Calculations on *CF$_{3}$ → *CF$_{2}$ + *F over Ru(0001) with optB88-vdW//rev-vdW-DF2 (remark: the same calculation in rev-vdW-DF2 missed its lab check) yield a forward activation barrier from the adsorbed reactant of 0.09 eV.
With optB88-vdW//rev-vdW-DF2, we obtain for the reaction Mo((CH3)3CN)(N(CH3)2)2* → Mo((CH3)3CN)(N(CH3)2)* + N(CH3)2* on Mo(110) (remark: the same calculation in rev-vdW-DF2 missed its lab check) a forward activation barrier from the adsorbed reactant of 0.59 eV.
Calculations on the reaction Co(Me-amd)* → Co(CH3NC(CH3)NCH2)* + H* on Co/Si-terminated CoSi2(110) (Me-amd: N,N'-dimethylacetamidinate) with optB88-vdW//rev-vdW-DF2 (remark: the same calculation in rev-vdW-DF2 missed its lab check) yield a forward activation barrier from the adsorbed reactant of 0.88 eV.
With optB88-vdW//rev-vdW-DF2, we obtain for the reaction Ti(N(CH3)2)4* → Ti(N(CH3)2)3* + N(CH3)2* on Si-terminated C54-TiSi2(111) precovered with 8.8 Cl per nm² (slab cell with a surface area of 1.82 nm²) (remark: the same calculation in rev-vdW-DF2 missed its lab check on clean surfaces' barriers; the surface itself rearranges; an adsorbed state may be short-lived; only a state on top of the layer, and a chemisorbed one may have been missed; the layer rearranges into a higher form than its reference, and a lower one may exist; may include a further rebuilding of the surface; only an estimate, as no saddle converged) a forward activation barrier from the adsorbed reactant of 0.65 eV.
With r2SCAN+rVV10//rev-vdW-DF2, we obtain for loss of one H from BH$_{2}$OC(CF$_{3}$)(CHC(CF$_{3}$)(O))* to form BHOC(CF$_{3}$)(CHC(CF$_{3}$)(O))* and H* on rhodium (211) (remark: the same calculation in rev-vdW-DF2 missed its lab check; the slab's lower magnetic state isn't used) a forward activation barrier from the adsorbed reactant of 0.24 eV and a TS energy vs. gas-phase reactant of -3.45 eV.
With RPBE//rev-vdW-DF2, we obtain for the reaction Ir(Me-amd)(CO)2* → Ir(CO)2* + Me-amd* on Ir(111) (Me-amd: N,N'-dimethylacetamidinate) (remark: DFT didn't follow the whole path) a forward activation barrier from the adsorbed reactant of 0.81 eV and a TS energy vs. gas-phase reactant of -0.65 eV.
Calculations on MoO$_{2}$(NH$_{2}$)Br* dissociation to MoO$_{2}$(NH)Br* and H* on the Mo/N termination of β-Mo$_{2}$N(001) with RPBE//rev-vdW-DF2 yield a forward activation barrier from the adsorbed reactant of 1.58 eV.
Calculations on Al(N(CH$_{3}$)$_{2}$)F$_{2}$* → Al(N(CH$_{3}$)$_{2}$)F* + F* on the Al-terminated γ-TiAl(110) surface with r2SCAN+rVV10//rev-vdW-DF2 (remark: the same calculation in rev-vdW-DF2 missed its lab check; the slab's lower magnetic state isn't used) yield a forward activation barrier from the adsorbed reactant of 0.79 eV and a TS energy vs. gas-phase reactant of -2.02 eV.
With rev-vdW-DF2, we obtain for SiHF$_{3}$* → SiF$_{3}$* + H* on the Si-terminated (10-11) surface of hexagonal MoSi$_{2}$ (remark: this method missed its lab check; the saddle is mainly another motion than the bond's breaking) a forward activation barrier from the adsorbed reactant of 0.46 eV and a TS energy vs. gas-phase reactant of 0.22 eV.
Calculations on SiCl$_{3}$CH$_{3}$* → SiCl$_{2}$CH$_{3}$* + Cl* on the Si-terminated Mo$_{3}$Si(110) surface with optB88-vdW//rev-vdW-DF2 (remark: the same calculation in rev-vdW-DF2 missed its lab check) yield a forward activation barrier from the adsorbed reactant of 0.40 eV and a TS energy vs. gas-phase reactant of -0.18 eV.
With rev-vdW-DF2, we obtain for the reaction SiBr3Cl* → SiBr2Cl* + Br* on Si-terminated ZrSi2(021) (axes c < a < b) (remark: this method missed its lab check) a forward activation barrier from the adsorbed reactant of 0.11 eV and a TS energy vs. gas-phase reactant of -0.37 eV.
Calculations on the reaction Cu(hfac)(cod)* → Cu(CF3C(O)CC(CF3)O)(cod)* + H* on Cu(111) (cod: 1,5-cyclooctadiene, hfac: hexafluoroacetylacetonate) with r2SCAN+rVV10//rev-vdW-DF2 (remark: the same calculation in rev-vdW-DF2 missed its lab check; only an estimate, as no saddle converged) yield a forward activation barrier from the adsorbed reactant of 0.88 eV and a TS energy vs. gas-phase reactant of -0.56 eV.
With r2SCAN+rVV10//rev-vdW-DF2, we obtain for the reaction CH3NH2* → CH3* + NH2* on Al-terminated Al3Ti(110) (remark: the same calculation in rev-vdW-DF2 missed its lab check; may include the slab's own magnetism) a forward activation barrier from the adsorbed reactant of 1.88 eV and a TS energy vs. gas-phase reactant of 0.73 eV.
With r2SCAN+rVV10//rev-vdW-DF2, we obtain for *CHCHCHC → *CCHCHC + *H over W(110) (remark: the same calculation in rev-vdW-DF2 missed its lab check) a forward activation barrier from the adsorbed reactant of 0.68 eV.
Calculations on the reaction SiH3I* → SiH3* + I* on Si-terminated NbSi2(10-12) with optB88-vdW//rev-vdW-DF2 (remark: the same calculation in rev-vdW-DF2 missed its lab check; it probably has a faster way to split) yield a forward activation barrier from the adsorbed reactant of 0.20 eV and a TS energy vs. gas-phase reactant of -0.33 eV.
With optB88-vdW//rev-vdW-DF2, we obtain for the reaction COOH* → CO* + OH* on Al-terminated θ-CuAl2(001) (remark: the same calculation in rev-vdW-DF2 missed its lab check) a forward activation barrier from the adsorbed reactant of 0.35 eV.
With RPBE//rev-vdW-DF2, we obtain for the loss of the acetylacetonate ligand from Al(N(CH$_{3}$)$_{2}$)(acac)* to give Al(N(CH$_{3}$)$_{2}$)* and acac* on Al/Ni-terminated NiAl(110) (acac: acetylacetonate) a forward activation barrier from the adsorbed reactant of 1.84 eV.
Calculations on the reaction Ta((CH3)3CN)(N(CH3)2)N* → Ta((CH3)3CN)(N(CH3)2)* + N* on N-terminated ε-TaN(10-11) with r2SCAN+rVV10//rev-vdW-DF2 (remark: the same calculation in rev-vdW-DF2 missed its lab check) yield a forward activation barrier from the adsorbed reactant of 1.37 eV.